{"formula": "4H-SiC (space group P6₃mc) with 1.56% of the Si atoms replaced by Sb (7.6×10²⁰ cm⁻³)", "case": "periodic array of neutral dopants, site beside 4 C (hexagonal), at the undoped r2SCAN lattice, site symmetry 3m, no spin-orbit coupling", "xc": "TASK on r²SCAN geometries", "remark": "not checked against measurements; another form is close in energy, and other methods may prefer it", "EF − E_CBM of the pure host at equal electron concentration with a homogeneous compensating background charge [eV]": 0.337}
{"formula": "InGaZnO4 (R3m) containing 3.1×10²¹ cm⁻³ of Hf_Ga defects (25% of Ga sites)", "case": "crystal with Ga and Zn in separate layers, periodic array of neutral dopants, at the undoped r2SCAN lattice, no spin-orbit coupling", "xc": "r2SCAN", "remark": "not checked against measurements", "EF − E_CBM of the pure host at equal electron concentration with a homogeneous compensating background charge [eV]": 1.997}
{"formula": "diamond-structure Ge (Fd-3m) in which Sb replaces 1.85% of the atoms (N_Sb = 8.1×10²⁰ cm⁻³)", "case": "periodic array of neutral dopants, at the undoped r2SCAN lattice, no spin-orbit coupling, conduction band edge taken at L", "xc": "LAK on r²SCAN geometries", "remark": "not checked against measurements; the sampled k-points may miss some valleys", "EF − E_CBM of the pure host at equal electron concentration with a homogeneous compensating background charge [eV]": 0.397}
{"formula": "InGaZnO4 (R3m) containing 3.1×10²¹ cm⁻³ of Ta_In defects (25% of In sites)", "case": "crystal with Ga and Zn in separate layers, periodic array of neutral dopants, at the undoped r2SCAN lattice, no spin-orbit coupling", "xc": "TASK on r²SCAN geometries", "remark": "not checked against measurements; the band is ill-defined, so it's taken as rigid; the Fermi level is uncertain; dopant states pin the Fermi level, so the carrier count is an estimate", "Fermi level relative to the conduction band minimum [eV]": 1.683}
{"formula": "3C-SiC (F-43m) with Te on 0.926% of the Si sites (4.5×10²⁰ cm⁻³)", "case": "periodic array of neutral dopants, at the undoped r2SCAN lattice, no spin-orbit coupling", "xc": "TASK on r²SCAN geometries", "remark": "not checked against measurements", "rigid-band EF − E_CBM of the pure host at equal electron concentration [eV]": 0.501, "Fermi-level density of states N(EF) for the same number of electrons in rigid host bands [per eV per cm³]": 2.9e+21}
{"formula": "P63mc phase of GaN incorporating 1.2×10²¹ Sn atoms per cm³ in place of 2.78% of its Ga atoms", "case": "periodic array of neutral dopants, at the undoped r2SCAN lattice, no spin-orbit coupling", "xc": "r2SCAN", "remark": "not checked against measurements", "Fermi level relative to the conduction band minimum [eV]": 1.256}
{"formula": "β-Ga2O3:Sn (C2/m) with [Sn] = 1.6×10²¹ cm⁻³ (4.17% of the Ga sites)", "case": "periodic array of neutral dopants, site beside 6 O, at the undoped r2SCAN lattice, site symmetry m, no spin-orbit coupling", "xc": "r2SCAN", "remark": "not checked against measurements", "rigid-band EF − E_CBM of the pure host at equal electron concentration [eV]": 1.358, "Fermi-level density of states N(EF) for the same number of electrons in rigid host bands [per eV per cm³]": 2.3e+21}
{"formula": "GaN (P63mc) with Ge on 2.08% of the Ga sites (9.2×10²⁰ cm⁻³)", "case": "periodic array of neutral dopants, at the undoped r2SCAN lattice, no spin-orbit coupling", "xc": "HSE06 on r²SCAN geometries", "remark": "not checked against measurements", "rigid-band EF − E_CBM of the pure host at equal electron concentration [eV]": 1.159, "Fermi-level density of states N(EF) for the same number of electrons in rigid host bands [per eV per cm³]": 1.6e+21}
{"formula": "InAs (F-43m) with 6.25% of the As atoms replaced by Te (1.1×10²¹ cm⁻³)", "case": "periodic array of neutral dopants, at the undoped r2SCAN+rVV10 lattice, no spin-orbit coupling", "xc": "LAK on r²SCAN geometries", "remark": "not checked against measurements; the sampled k-points may miss some valleys", "EF − E_CBM of the pure host at equal electron concentration with a homogeneous compensating background charge [eV]": 1.318}
{"formula": "4H-SiC (P63mc) with N on 2.08% of the C sites (1.0×10²¹ cm⁻³)", "case": "periodic array of neutral dopants, site beside 4 Si (quasi-cubic), at the undoped r2SCAN lattice, site symmetry 3m, no spin-orbit coupling", "xc": "HSE06 on r²SCAN geometries", "remark": "not checked against measurements; another form is close in energy, and other methods may prefer it", "Fermi level relative to the conduction band minimum [eV]": 0.351}
{"formula": "GaAs (F-43m) with S on 3.12% of the As sites (6.9×10²⁰ cm⁻³)", "case": "periodic array of neutral dopants, at the undoped r2SCAN lattice, no spin-orbit coupling", "xc": "HSE06 on r²SCAN geometries", "remark": "not checked against measurements; the sampled k-points may miss some valleys", "Fermi level relative to the conduction band minimum [eV]": 0.765}
{"formula": "InGaZnO4 (R3m) with Al on 25% of the Zn sites (3.1×10²¹ cm⁻³)", "case": "crystal with Ga and Zn in separate layers, periodic array of neutral dopants, at the undoped r2SCAN lattice, no spin-orbit coupling", "xc": "HSE06 on r²SCAN geometries", "remark": "not checked against measurements", "Fermi level relative to the conduction band minimum [eV]": 2.081}
{"formula": "P63mc phase of GaN incorporating 2.7×10²¹ Si atoms per cm³ in place of 6.25% of its Ga atoms", "case": "periodic array of neutral dopants, at the undoped r2SCAN lattice, no spin-orbit coupling", "xc": "r2SCAN", "remark": "not checked against measurements; the Fermi level is uncertain", "Fermi level relative to the conduction band minimum [eV]": 1.829}
{"formula": "InP (F-43m) with 6.25% of the In atoms replaced by Sn (1.2×10²¹ cm⁻³)", "case": "periodic array of neutral dopants, at the undoped r2SCAN+rVV10 lattice, no spin-orbit coupling", "xc": "r2SCAN", "remark": "not checked against measurements", "rigid-band EF − E_CBM of the pure host at equal electron concentration [eV]": 1.031, "Fermi-level density of states N(EF) for the same number of electrons in rigid host bands [per eV per cm³]": 7.6e+21}
{"formula": "P63mc phase of GaN incorporating 1.2×10²¹ Ge atoms per cm³ in place of 2.78% of its Ga atoms", "case": "periodic array of neutral dopants, at the undoped r2SCAN lattice, no spin-orbit coupling", "xc": "HSE06 on r²SCAN geometries", "remark": "not checked against measurements", "Fermi level relative to the conduction band minimum [eV]": 1.359}
{"formula": "Al-doped InGaZnO4 (R3m, 4% of Zn sites, 4.9×10²⁰ cm⁻³)", "case": "crystal with Ga and Zn in separate layers, periodic array of neutral dopants, at the undoped r2SCAN lattice, no spin-orbit coupling", "xc": "TASK on r²SCAN geometries", "remark": "not checked against measurements", "EF − E_CBM of the pure host at equal electron concentration with a homogeneous compensating background charge [eV]": 0.718}